First-principles data

LDA gives the 8-formula-unit BaZrO₃ perovskite supercell with 1 Si substituted for Zr (stress-relaxed, space-group P1, pseudocubic cell edges a ≤ b ≤ c) (remark: not checked against measurements; functionals disagree on how polar it is; includes local shifts around the defects) an average a-axis polar displacement of zirconium atoms of 0.003 Å, a polar displacement parallel to b averaged over zirconium sites of 0.000 Å, a polar displacement parallel to c averaged over zirconium sites of 0.002 Å and a polarization estimated from nominal ionic charges of 0.5 μC cm⁻².

r²SCAN+rVV10 gives perovskite BaZrO3 with 1 Sc for Zr and 1 interstitial H in 8 formula units (lowest arrangement found, stress-free, space group Pm, pseudocubic axes a ≤ b ≤ c) (remark: not checked against measurements; includes local shifts around the defects) an average a-axis polar displacement of zirconium atoms of 0.001 Å, a polar displacement parallel to b averaged over zirconium sites of 0.021 Å, a polar displacement parallel to c averaged over zirconium sites of 0.000 Å and a polarization estimated from nominal ionic charges of 0.7 μC cm⁻².

LDA predicts that N/F-substituted BaZrO₃ in the perovskite structure (1 O-site N and 1 O-site F per 8 f.u.) (most stable configuration found, relaxed to zero stress, Pmm2, a_pc ≤ b_pc ≤ c_pc) (remark: not checked against measurements; its symmetry isn't settled; includes local shifts around the defects) has an average a-axis polar displacement of zirconium atoms of 0.006 Å, a polar displacement parallel to b averaged over zirconium sites of 0.000 Å, a polar displacement parallel to c averaged over zirconium sites of 0.000 Å and a polarization estimated from nominal ionic charges of 0.9 μC cm⁻².